Simulation summary

OBO* → BO* + O* on Mo(321); r2SCAN+rVV10//rev-vdW-DF2 (remark: not checked against measurements); reaction energy for separately adsorbed reactants and products -0.21 eV
AlHBr2* on Al/Sc-terminated Al3Sc(111); rev-vdW-DF2 (remark: some starts fell apart, so it may be short-lived); shortest aluminum-aluminum bond from adsorbate to surface 2.65 Å; shortest Al-Sc distance (adsorbate Al, surface Sc) 3.13 Å; shortest Br-Sc distance (adsorbate Br, surface Sc) 2.78 Å; shortest Br-Al distance (adsorbate Br, surface Al) 3.01 Å; longest Al-Br bond length in the adsorbate 2.59 Å; aluminum–hydrogen bond length in the adsorbate 1.59 Å
[Ca(C5H7O2)(H2O)5]+ in water, pentagonal bipyramidal, singlet, ligand bound by 2 carbonyl O; ligand, in any protonation state: acetylacetonate; ωB97M-V/SMD//B3LYP-D4 with no outer waters; HOMO energy -8.498 eV; lowest virtual orbital energy εL (possibly a diffuse state) 0.423 eV; gas-to-solution transfer energy (continuum solvent model) -291.4 kJ mol⁻¹; dipole moment μ about the centre of mass 11.08 D
electron-attachment-induced NH3 loss from gas-phase BCl(NH3) giving BCl⁻; B2GP-PLYP-D3(BJ)//ωB97X-D3(BJ) (remark: not checked against measurements); thermodynamic threshold (T = 0 K) 0.29 eV